{"formula": "Cu2GeS3TeZn(110) surface", "sg": "Cm", "case": "terminated by a half-occupied layer of Zn over Te and, on the other side, terminated by a half-occupied layer of Zn over S", "xc": "r2SCAN", "mean surface energy [J/m²]": 0.47, "mean tensile surface stress averaged over directions [N/m]": 0.5}
{"formula": "wurtzite AlN", "sg": "P63mc", "case": "Ge on Al's site next to Sc on Al's site", "xc": "HSE06", "binding energy (positive if they attract) (Ge_Al(+1) + Sc_Al(0) → Ge_Al–Sc_Al(+1)) [eV]": 0.01, "binding energy (positive if they attract) (Ge_Al(-1) + Sc_Al(0) → Ge_Al–Sc_Al(-1)) [eV]": 0.32}
{"formula": "O7Sc2V2(100) surface", "sg": "P-1", "case": "terminated by a half-occupied layer of O over O and V", "xc": "r²SCAN+U", "surface energy [J/m²]": 1.2}
{"formula": "Br3CLiN2Sr2", "sg": "Fd-3m", "case": "bromine vacancy", "xc": "HSE06", "transition level above valence band (+1/0) [eV]": 4.07, "transition level below conduction band (+1/0) [eV]": 1.16, "transition level above valence band (0/-1) [eV]": 4.45, "transition level below conduction band (0/-1) [eV]": 0.78}
{"formula": "α-PbO2-type F2Mg(001) surface", "case": "terminated by F over Mg", "xc": "r2SCAN", "surface energy [J/m²]": 0.9}
{"formula": "β-O7V2Zn2", "sg": "C2/m", "case": "oxygen vacancy, Wyckoff 2c, x = 0, y = 0, z = 0.5", "xc": "r²SCAN with HSE06 band edges", "remark": "further charges may be stable; The perfect crystal gains by a distortion that a defect or a carrier set off in another calculation, so it is probably unstable at 0 K, and these numbers are for the undistorted form", "transition level above valence band (+2/+1) [eV]": 3.36, "transition level below conduction band (+2/+1) [eV]": 0.22}
{"formula": "FeGa5Hf(100) surface", "sg": "P4/mmm", "case": "terminated by 3 Ga over HfFeGa2 and, on the other side, terminated by HfFeGa2 over 3 Ga", "xc": "r2SCAN", "mean surface energy [J/m²]": 1.16, "mean tensile surface stress averaged over directions [N/m]": 2.4}
{"formula": "LiO3Ta", "sg": "Pnma", "case": "substitutional tungsten on the tantalum site", "xc": "r²SCAN with HSE06 band edges", "unpaired electrons (charge +1)": 0.00, "unpaired electrons (charge 0)": 1, "unpaired electrons (charge -1)": 2}
{"formula": "HgMgP4Si2", "sg": "I-4", "case": "substitutional terbium on the mercury site", "xc": "r²SCAN with HSE06 band edges", "zero phonon line (hole capture at charge 0) [eV]": 1.95, "relaxation energy (hole capture at charge 0) [eV]": 0.19, "mean phonon energy (hole capture at charge 0) [meV]": 22, "classical barrier to nonradiative capture (hole capture at charge 0) [eV]": 4.11, "emission peak if radiative (hole capture at charge 0) [eV]": 1.76, "emission width at 300 K (hole capture at charge 0) [eV]": 0.24}
{"formula": "Ir0.492Pt0.508", "sg": "Fm-3m", "case": "random-alloy phase", "xc": "r2SCAN", "mixing energy [meV/atom]": 66.0, "interaction parameter [eV per shared site]": 0.264, "density [g/cm³]": 21.81, "volume above Vegard's law [%]": 0.0}
{"formula": "Be2CdSe3", "sg": "Fdd2", "case": "substitutional lithium on the cadmium site", "xc": "r²SCAN with HSE06 band edges", "remark": "further charges may be stable", "zero phonon line (electron capture at charge 0) [eV]": 3.02, "relaxation energy (electron capture at charge 0) [eV]": 0.50, "mean phonon energy (electron capture at charge 0) [meV]": 37, "lower bound on the Huang Rhys factor (electron capture at charge 0)": 13.3, "classical barrier to nonradiative capture (electron capture at charge 0) [eV]": 3.21, "emission peak if radiative (electron capture at charge 0) [eV]": 2.53}
{"formula": "YBO2Se", "sg": "Cmc21", "case": "Cr on Y's site", "xc": "r²SCAN with HSE06 band edges", "remark": "further charges may be stable", "emission width at 300 K (hole capture at charge -1) [eV]": 0.48}